DFT results

According to PBE, Co$_2$Al$_{13}$Cd in Amm2, No. 38 ((001) biaxial strain, ε = -1%) has a volume of 16.4 Å³ per atom.

According to PBEsol, NiAs-type PtPb ((10$\bar{1}$0) biaxial strain, ε = -1%) has a density of states within about 0.2 eV of the Fermi level of 0.468 states/eV per atom, a mean Fermi velocity of 8.211 10⁵ m/s, an energy relative to the unstrained cell of 2.501 meV/atom and a mean in-plane stress, positive in tension of -1.710 GPa.

At the WC level, WO$_3$ (tungstia) in Pm$\bar{3}$m, No. 221 shows an energy of formation of -2.17 eV per atom. In experiments on it, the formation enthalpy is -843 kJ/mol (ReO3 type).

According to PBE+D3(BJ), NbW3S8 in Pmm2 (at 8 GPa) has a density of states within about 0.4 eV of the Fermi level of 0.224 states/eV per atom.

According to rev-vdW-DF2, bcc vanadium metal has a bulk modulus of 191 GPa. In the lab, it shows a bulk modulus of 158 GPa.

According to MACE-MPA-0 (machine-learned potential), CoCu$_2$ in I4/mmm, No. 139 ((110) biaxial strain, ε = +1%) has an energy relative to the unstrained cell of 0.829 meV/atom and a mean in-plane stress, positive in tension of 1.091 GPa.

At the PBE level, ordered Hf$_{0.25}$Zr$_{0.75}$O$_2$ in P$\bar{4}$m2, No. 115 ((001) biaxial strain, ε = -1.5%) shows a mean electron mass of 0.92 electron masses.

According to PBEsol, CoNiGeSi in Pmm2 (-0.75% uniaxial strain along [100]) has a net moment of 0.11 μB per atom.

According to PBE+U, CuVO$_2$F$_2$ in P2$_1$/c, No. 14 has an energy of formation of -2.15 eV per atom.

At the optB86b-vdW level, Ba2SnRuO6 in Fm-3m shows a net moment of 0.21 μB per atom.

According to LDA, ZrN (zirconium(III) nitride) in P6$_3$/mmc, No. 194 (under uniaxial strain of -1.5% in the [11$\bar{2}$0] direction) has a lattice constant a of 3.145 Å, a lattice constant c of 5.429 Å, a density of 7.588 g/cm³, a mean distance to the nearest neighbour of 2.253 Å, a shortest distance from Zr to its first shell of neighbours of 2.253 Å and a longest distance from Zr to its first shell of neighbours of 2.274 Å. Experiment gives unstrained ZrN (rocksalt, Fm-3m) a density of 7.3 g/cm³ (X-ray density).

According to rVV10, FePS$_3$ (iron thiophosphate) in C2/m, No. 12 has a lowest optical phonon at the zone centre (negative if imaginary) of -35.27 cm⁻¹.